Calculated properties

| crystal | symmetry | functional | remark | enthalpy of formation [eV/atom] |
|---|---|---|---|---|
| ZnMgGeSeS3 | P1 | r²SCAN | - | -0.88 |
| BiMn2 | P4/nmm | HSE06 | not the ground state; doubtful | 0.00 |
| HgCdS2 | Pmc2_1 | SOGGA11 | - | -0.38 |
| KSeO2Cl | P2_1/m | HSE06 | - | -1.17 |
| ZnRh2Ba | R-3m | HSE06 | - | -0.41 |
| K2Cs2OI2 | I4/mmm | MACE-MPA-0 (machine-learned potential) | - | -1.47 |
| Zn2AuTi3 | P4mm | r²SCAN | - | -0.27 |
| Cu3Pt2 | R-3m | optB88-vdW | doubtful: it includes the strain energy of another functional's geometry | -0.10 |
| V2TiBaO8 | C2/m | PBEsol | - | -2.80 |
| BaAs2B2O7 | R32 | SevenNet-l3i5+D3(BJ) (machine-learned potential) | - | -2.18 |
| MoW4Ta3 | Pmm2 | r²SCAN | - | 0.08 |
| Ag4Ni | I4/m | RPA@r²SCAN | - | 0.13 |